Calculated properties

## 4H-SiC (P63mc, No. 186), Nb_Si, 4H polytype, quasi-cubic (k) Si site, charge -1, 2 unpaired electrons, no free-carrier scattering, 1e20 defects/cm³, averaged over directions
r2SCAN + T-matrix and Boltzmann transport results
remark: this method missed its lab check on dopants that give free carriers; the defect's scattering is probably a little low; leaves out scattering by the defect's spin or reorientation; rough, as its electronic state depends on the k-points
lattice contribution to the thermal conductivity at 200 K: 253 W m-1 K-1
lattice contribution to the thermal conductivity at 400 K: 123 W m-1 K-1
lattice contribution to the thermal conductivity at 600 K: 85.6 W m-1 K-1